{"compound": "PdAg2", "space_group": "Pnma", "system": "(001) slab, 18.1 Å thick", "method": "r2SCAN+SOC", "remark": "doubtful: it includes the strain energy of another functional's geometry", "surface energy per unit area [J m⁻²]": 1.16}
{"compound": "ScZr2Bi", "space_group": "Cmcm", "system": "(110) slab, 8.3 Å thick", "method": "DFT (LDA)", "electronic density of states near the Fermi level (within about 0.2 eV) [states/eV per atom]": 1.377}